We ran PBE+D3(BJ) on HfTiTe4 (space group P-3m1) (-1% uniaxial strain along [11-20]) and found that its average DOS within approximately ±0.2 eV of the Fermi level is 0.396 states/eV per atom, its E_strain is 0.644 meV/atom and its longitudinal stress in uniaxial tension (+) or compression (−) is -0.763 GPa.
We ran DFT-PBEsol on ZrMoC2 (space group P4/mmm) and found that its average DOS within approximately ±0.2 eV of the Fermi level is 0.418 states/eV per atom and its average Fermi velocity is 6.325 10⁵ m/s.